Computed values

We ran r2SCAN on Cs2NiTeO6 [P-3m1, trigonal] (remark: doubtful) and found that its mean electron effective mass is 5.04 m_e.
We ran LAK on Cu2FeAlO4 [P-3m1, trigonal] and found that its net magnetic moment is 0.62 μB/atom.
We ran r2SCAN on Mn2Fe3Co2 [Cm, monoclinic] (+3.6% shear strain between [010] and [001]) and found that its computed band gap is 0.00 eV.
When In2Ga4PSb5 [P3m1, trigonal] is calculated with PET-MAD-S 1.6 (machine-learned potential), the shear modulus (Hill average) is 25.77 GPa, the Young's modulus (Hill average) is 65.63 GPa, the elastic constant C11 is 82.75 GPa, the elastic constant C12 is 32.82 GPa, the elastic constant C13 is 24.72 GPa and the elastic constant C33 is 104.9 GPa.
We ran EAM (force field) on Fe2Pd5Ni3 [C2/m] (remark: without LO-TO splitting) and found that its highest zone-center phonon frequency is 241 cm-1.
We ran TM on Hf2Fe2In [P4/mbm, tetragonal] and found that its density of states within about 0.2 eV of the Fermi level is 0.736 states/eV per atom, its spin polarisation near the Fermi level is -5.39 % and its largest spin moment on one atom is 1.710 μB.
When Ir7Ge3Si [P-6m2] (on the lattice of Pt7Ge3Si) is calculated with OFR2, the density of states within about 0.4 eV of the Fermi level is 0.751 states/eV per atom.
When Ti2Fe2RhCuAl2 [P-4m2, tetragonal] is calculated with PBEsol, the density is 6.999 g/cm³, the mean distance to the nearest neighbour is 2.536 Å, the lattice constant a is 4.149 Å, the lattice constant c is 5.897 Å and the mean distance from the Cu site to its 8 nearest neighbours is 2.535 Å.